DFT results

Calculations on PtPd<sub>2</sub>Nb<sub>2</sub> in Cmcm with DFT-r2SCAN yield a mean distance from Pd to its 12 nearest neighbours of 2.835 Å. With DFT-r2SCAN, we obtain for Ni<sub>6</sub>PtPd<sub>3</sub>Co<sub>6</sub> in Fmm2 a mean distance from Pd to its 12 nearest neighbours of 2.566 Å.